When orthorhombic InSc3N4 [No. 65] (+3% biaxial strain parallel to (001)) is calculated with PBEsol on HSE06 bands with spin–orbit coupling, the direction-averaged μ_e at 300 K is 288.6 cm²/(V s), the electron mobility (strain-plane average, 300 K) is 231.7 cm²/(V s), the out-of-plane electron mobility at 300 K under in-plane strain is 402.3 cm²/(V s), the isotropically averaged hole mobility (T = 300 K) is 158.2 cm²/(V s), the average hole drift mobility in the plane of strain at 300 K is 82.69 cm²/(V s) and the μ_h (300 K, perpendicular to the strained plane) is 309.2 cm²/(V s).